ordered MoS₀.₇₅SeTe₀.₂₅ (space group P3m1); LDA; calculated VBM–CBM gap: 0.34 eV
Ba₃SnTi₂O₉ (space group P4/mmm), (100)-plane biaxial strain: -1%; PBE0+D3(BJ)-ATM; calculated VBM–CBM gap: 3.95 eV
ordered Ga₀.₇₅Al₀.₂₅P₀.₂₅As₀.₇₅ (space group Amm2), -1.6% uniaxial strain parallel to [010]; LDA; calculated VBM–CBM gap: 0.81 eV
ordered In₀.₂Ga₀.₈As₀.₆Sb₀.₄ (space group Cm); PBE; calculated VBM–CBM gap: 0.00 eV
hafnium silicate (space group P2₁), (001)-plane biaxial strain: -1%; PBEsol; calculated VBM–CBM gap: 4.79 eV; vs measured: unstrained HfSiO4 (amorphous): band gap 6.0 eV
TiMoSeTe₃, 2D form, keeping the WMoSeTe₃ lattice; PBEsol; calculated VBM–CBM gap: 0.00 eV
lithium hydride (space group Fm3̄m), (111)-plane biaxial strain: -1.2%; PBEsol; calculated VBM–CBM gap: 2.71 eV
InScO3 (space group P63/mmc), +1.5% biaxial strain in the (0001) plane; PBEsol; calculated VBM–CBM gap: 2.20 eV
RuCoNiSi6 (space group I4mm); RPBE; calculated VBM–CBM gap: 0.00 eV
CdPbSe₂ (space group P3m1), keeping the CdHgSe₂ lattice; PBEsol; calculated VBM–CBM gap: 0.00 eV
Ca₂Zn₃O₅ (space group Immm), at 4 GPa; optB88-vdW; calculated VBM–CBM gap: 0.74 eV
Na2AgI3 (space group P-3m1), +0.8% biaxial strain in the (0001) plane; PBEsol; calculated VBM–CBM gap: 2.34 eV
SnSc2Te4 (space group R-3m), on the lattice of GeSc2Te4; HSE06; calculated VBM–CBM gap: 0.60 eV
Hf2Nb3N5 (space group R-3m), on the lattice of Hf2Zr3N5; PW91; calculated VBM–CBM gap: 0.00 eV
TiCrAlC (space group P3̄m1), (0001)-plane biaxial strain: +2%; WC; calculated VBM–CBM gap: 0.00 eV
LaPd₂As₂ (space group P4/mmm); PBE; calculated VBM–CBM gap: 0.00 eV; vs measured: LaPd2As2 (ThCr2Si2 type, collapsed tetragonal, I4/mmm): band gap 0 eV (a metal, no gap)
Sn2STe (space group Pm), -1.5% biaxial strain in the (010) plane; HSE06; calculated VBM–CBM gap: 0.00 eV
Sr₂HfRuO₆ (space group I4/m), uniaxial [100] strain of +2.4%, laterally clamped; PBEsol; calculated VBM–CBM gap: 0.00 eV
wurtzite Si₀.₅Ge₀.₅ (space group P6₃mc); GW (G0W0@PBE); calculated VBM–CBM gap: 0.89 eV; vs measured: Si0.5Ge0.5 (alloy, amorphous): optical gap 1.45 eV (film, hydrogenated a-Si,Ge:H, about 50 at.% Ge, glow discharge, Tauc plot)
AuInF₄ (space group Cmmm); optB88-vdW; calculated VBM–CBM gap: 0.00 eV
8H-zinc sulfide (space group P6₃mc); HSE06@PBE; calculated VBM–CBM gap: 3.18 eV; vs measured: band gap 3.83 eV (8H)
VNbC₂ (space group P4/mmm); PBE+rVV10L; calculated VBM–CBM gap: 0.00 eV
In4GaAsSb4 (space group R3m); PBE; calculated VBM–CBM gap: 0.00 eV
La2In2N3F3 (space group Pm), on the lattice of La2Y2N3F3; PBEsol; calculated VBM–CBM gap: 1.27 eV